First-principles data

| Formula | Case | Method | Voronoi atomic spin population ρ [electrons] | Integrated s spin density inside the atomic PAW sphere [electrons] | Integrated p spin density inside the atomic PAW sphere [electrons] | d-projected spin magnetization within the atom's PAW sphere [electrons] |
|---|---|---|---|---|---|---|
| diamond cubic silicon | oxygen in an interstitial position adjacent to a vacancy, charge -1, spin 1/2, about C2v symmetry, nucleus: Si with 4 Si at 2.35 to 2.36 Å, 3.94 Å from the atom with the most spin, mean of 4 alike | hybrid DFT (HSE06) | 0.018 | 0.002 | 0.006 | 0.001 |